DFT results

When Si self-diffusion along the Σ9 (221)[1-10] symmetric tilt grain boundary in diamond-cubic Si (charge 0) is calculated with DFT (r2SCAN) (remark: not checked against measurements; a lower path may exist), the activation energy for Si self-interstitial migration along [1-10] is 0.48 eV and the activation energy for Si self-interstitial migration along [11-4] is 1.25 eV.